{"compound": "interstitial oxygen close to the interface of a-HfO2 on 1L MoS2", "system": "0.1 Å into the monolayer MoS2 from interface 2, bonded to 3 Hf at charge +2, bonded to 3 Hf at charge -2", "method": "TASK", "remark": "one site in one model; includes a wider rearrangement of the stack; the defect moves or rebonds away from this site; its depth differs with its charge; the same calculation in HSE06 missed its lab check", "effective correlation energy U (charge 0) [eV]": 2.89, "effective correlation energy U (charge -1) [eV]": -1.66}
{"compound": "an O vacancy near the interface of amorphous Al2O3 on monolayer MoS2", "system": "2.6 Å into the amorphous Al2O3 from interface 2, at a site bonded to 3 Al", "method": "TASK", "remark": "one site in one model; a nearby site is lower; a lower state of another sort isn't counted; not converged with the cell's size; a lower structure may be missing; the same calculation in HSE06 missed its lab check", "effective correlation energy U (charge +1) [eV]": 0.41}
{"compound": "Si vacancy near the interface of an Al2O3 layer on 4H-SiC(0001)", "system": "Si face ((0001)) of 4H-SiC in contact with Al2O3, interface 1, 0.8 Å in on the 4H-SiC side, 3 C + 1 O neighbours bonded", "method": "r2SCAN", "remark": "one site in one model; the defect moves or rebonds away from this site; includes a wider rearrangement of the stack; not converged with the cell's size; the same calculation in HSE06 missed its lab check", "effective correlation energy U (charge -3) [eV]": 0.70}
{"compound": "a Ga vacancy near the interface of SiO2 on GaN(1-100)", "system": "6.2 Å into the GaN from interface 2, at a site bonded to 4 N", "method": "HISS", "remark": "one site in one model; a broken-symmetry spin state; the same calculation in HSE06 missed its lab check", "effective correlation energy U (charge 0) [eV]": 0.24}
{"compound": "V_O near the Al2SiO5/GaN(0001) interface", "system": "3.3 Å into amorphous Al2SiO5 from interface 1 (Ga face, (0001), of GaN against Al2SiO5), site bonded to 2 Al + 1 Si", "method": "HSE06", "remark": "one site in one model; includes a wider rearrangement of the stack; not converged with the cell's size; a lower structure may be missing; this method missed its lab check", "effective correlation energy U (charge +1) [eV]": -2.72}
{"compound": "silicon vacancy close to the Si(111)/SiO2 interface", "system": "0.7 Å into the Si from interface 2, at a site bonded to 1 O + 3 Si", "method": "TASK", "remark": "one site in one model; not converged with the cell's size; the same calculation in HSE06 missed its lab check", "effective correlation energy U (charge 0) [eV]": 1.06, "effective correlation energy U (charge -1) [eV]": 0.49}
{"compound": "interstitial H close to the interface of HfO2 on the In-terminated (001) surface of InP", "system": "4.5 Å into the InP from interface 2, the lower cation-terminated (001) face of InP against HfO2, bonded to 1 H at charge +1, bonded to 1 In at charge -1", "method": "TASK", "remark": "one site in one model; the defect moves or rebonds away from this site; its depth differs with its charge; the same calculation in HSE06 missed its lab check", "effective correlation energy U (charge 0) [eV]": -2.94}
{"compound": "interstitial O near the interface of SiO2 on Si3N4", "system": "1.5 Å into the amorphous Si3N4 from interface 2, bonded to 3 Si at charge +2, bonded to 2 Si at charge -2", "method": "HISS", "remark": "one site in one model; includes a wider rearrangement of the stack; the defect moves or rebonds away from this site; its depth differs with its charge; the same calculation in HSE06 missed its lab check", "effective correlation energy U (charge 0) [eV]": 2.47}
{"compound": "interstitial H near the interfaces of the Si(001)/SiO2/ZrO2 stack", "system": "0.7 Å into the amorphous SiO2 from interface 1, the upper (001) face of Si against SiO2, bonded to 2 Si at charge +1, bonded to 1 Zr at charge -1", "method": "r2SCAN", "remark": "one site in one model; its rebonding leaves an atom further out short of a bond; its depth differs with its charge; the same calculation in HSE06 missed its lab check", "effective correlation energy U (charge 0) [eV]": -1.23}
{"compound": "N-on-O substitutional defect near the amorphous SiO2/amorphous InGaZnO4 heterointerface", "system": "site with 1 Ga, 1 In and 1 Zn neighbors in amorphous InGaZnO4, 6.5 Å away from interface 1", "method": "HSE06", "remark": "one site in one model; includes a wider rearrangement of the stack; its depth differs with its charge; this method missed its lab check", "effective correlation energy U (charge +1) [eV]": -0.39, "effective correlation energy U (charge 0) [eV]": -0.29}
{"compound": "interstitial O near the interface of SiO2 on 4H-SiC(1-100)", "system": "4.7 Å into the amorphous SiO2 from interface 2, bonded to 1 O + 1 Si at charge 0, bonded to 2 Si at charge -2", "method": "HSE06", "remark": "one site in one model; this method missed its lab check", "effective correlation energy U (charge -1) [eV]": 0.03}
{"compound": "near-interfacial V_O center in the SiO2 (amorphous)/β-Ga2O3(010) stack", "system": "3.7 Å into β-Ga2O3 from interface 1, site bonded to 3 Ga", "method": "r2SCAN", "remark": "one site in one model; the same calculation in HSE06 missed its lab check", "effective correlation energy U (charge +1) [eV]": -0.38}
{"compound": "Zn on Hf's site near the interface of amorphous HfO2 on amorphous InGaZn4O7", "system": "1.1 Å into the amorphous HfO2 from interface 2, at a site bonded to 6 O", "method": "r2SCAN", "remark": "one site in one model; involves a charge at which the stack's own anions bond to each other; not converged with the cell's size; the same calculation in HSE06 missed its lab check", "effective correlation energy U (charge -1) [eV]": 0.04}
{"compound": "interstitial H close to the interface of Al2O3 on the As-terminated (001) surface of GaAs", "system": "8.8 Å into the GaAs from interface 1, the upper As-terminated (001) face of GaAs against Al2O3, bonded to 1 As + 1 Ga at charge +1, bonded to 1 Ga at charge -1", "method": "HSE06", "remark": "one site in one model; this method missed its lab check", "effective correlation energy U (charge 0) [eV]": -0.90}
{"compound": "V_Ga near the interface of pseudomorphic Al0.5Ga0.5N on GaN(0001)", "system": "in Al0.5Ga0.5N, 4.1 Å from interface 1 (GaN (0001), Ga face, against Al0.5Ga0.5N), 4 N first neighbours", "method": "HSE06", "remark": "one site in one model; the defect moves or rebonds away from this site; a broken-symmetry spin state; this method missed its lab check", "effective correlation energy U (charge +2) [eV]": -0.67, "effective correlation energy U (charge +1) [eV]": 0.30}
{"compound": "N-doped amorphous In-Zn-O (one N_O, In:Zn = 1:2)", "system": "site-averaged", "method": "HISS", "remark": "a learned potential made the glass; not checked against measurements, and a related check on crystals missed; a single hole may be bound too weakly", "effective correlation energy U [eV]": 0.03}